{"formula": "In2B2AlP5", "sg": "#160", "xc": "DFT-PBEsol", "formation energy from the elements [eV per atom]": 0.0}
{"formula": "Bi3SbSe6", "sg": "R3m", "xc": "DFT-r2SCAN", "remark": "doubtful: it includes the strain energy of another functional's geometry", "formation energy from the elements [eV per atom]": -0.4}
{"formula": "SnSi2O6", "sg": "#5", "xc": "DFT-r2SCAN", "remark": "doubtful: it includes the strain energy of another functional's geometry", "formation energy from the elements [eV per atom]": -2.5}
{"formula": "AgCu5Sn2", "sg": "#6", "xc": "DFT-PBE", "remark": "doubtful: it includes the strain energy of another functional's geometry", "formation energy from the elements [eV per atom]": 0.1}